Calculated properties

[rev-vdW-DF2//r2SCAN+rVV10] OH-terminated SiO₂(101) (α-cristobalite, single silanols, 4.9 OH nm⁻²), etch step (*O)SiF3 + HCl(g) + H2O(g) → *OH + H2O(g) + SiClF3(g) (HCl breaking the last Si-O back bond, with H2O as the proton's relay; once the site has reacted with 2 HF), 1.63 nm² surface cell (remark: r2SCAN+rVV10 missed its lab check on barriers; a higher saddle may lie on the way; a proton is already shared or passed in the adsorbed state; the saddle covers only a later part of the step; the saddle may be that of another motion): intrinsic activation barrier (referenced to the adsorbed reactants) = 1.13 eV, effective activation energy E_a,eff (largest rise from any state to any subsequent state, desorption included) = 1.57 eV
[r2SCAN+rVV10] amorphous Si3N4 with 4.3 NH2 and 4.3 NH per nm², etch step (*N)SiF3 + HF(g) → *NH + SiF4(g) (HF breaking the last Si-N back bond, with a neighbouring group of the surface as the proton's relay; once the site has reacted with 2 HF), at the Si that starts bonded to F at 1.57, F at 1.58, F at 1.59 and N at 1.68 Å, whose 1.68 Å bond breaks, 1.16 nm² cell (remark: this method missed its lab check on barriers; a higher saddle may lie on the way; its edge-sharing tetrahedra may be unusually reactive; one patch of a glass that a learned potential made; one site of one small amorphous model; the reference surface relaxed to a lower form; the surface is metastable, as it has a lower form): intrinsic activation barrier (referenced to the adsorbed reactants) = 0.53 eV, ΔE_TS vs. isolated reactants = -0.32 eV, backward barrier from a reaction intermediate = 0.93 eV, effective activation energy E_a,eff (largest rise from any state to any subsequent state, desorption included) = 0.56 eV
[HSE06-D3(BJ)//r2SCAN+rVV10] Ge(111):F with one F per top Ge, etch step (*Ge)3GeF + H2O(g) → (*Ge)3Ge(OH) + HF(g) (H2O replacing F), 1.25 nm² surface cell (remark: r2SCAN+rVV10 missed its lab check on barriers): ΔE‡ relative to the adsorbed state = 0.68 eV, ΔE_TS (relative to the separated reactants) = 0.23 eV, energy barrier of the back reaction from the adsorbed products = 0.48 eV, E_a,overall (largest rise from any state to a later one, incl. desorption) = 0.68 eV
[HSE06-D3(BJ)//r2SCAN+rVV10] hydrogen-passivated Si(100)-2×1 surface with one H bonded to each dimer Si atom, reaction Si-H* + BEt3 → Si-BEt2* + C2H6 (ligand exchange on a hydrogen-ended surface), 1.18 nm² supercell (remark: not checked against measurements): transition-state energy above the adsorbed reactants = 0.87 eV, ΔE_TS (vs. separated reactants) = 0.30 eV, back-reaction barrier from the surface-bound products = 0.92 eV, overall ΔE‡ including the desorption step (greatest rise from any state to any that follows it) = 0.87 eV
[HSE06-D3(BJ)//r2SCAN+rVV10] unpassivated surface of amorphous Al₂O₃, etch step *OH + *OH → *O + H2O(g) (H2O forming from OH and a neighbouring OH; once the site has reacted with 2 HF), at a site with one O that starts bonded to H at 0.97, Al at 1.86 and Al at 1.87 Å, whose 0.97 Å bond breaks, 1.11 nm² cell (remark: not checked against measurements; one patch of a glass that a learned potential made; the initial surface may have a lower form): kinetic barrier = 1.45 eV, energy barrier for the back reaction from the adsorbed product complex = 0.23 eV
[r2SCAN+rVV10] −1.5% in-plane-strained GaAs(110) with no spectator adsorbates, reaction H* + H* → H2(g) (recombinative desorption) at two bonded surface atoms (Ga-H and As-H), 1.31 nm² surface cell (remark: this method missed its lab check on barriers; a higher saddle may lie on the way): forward reaction barrier, E_a,fwd = 1.36 eV, reverse barrier height with respect to the products in their adsorbed state = 1.29 eV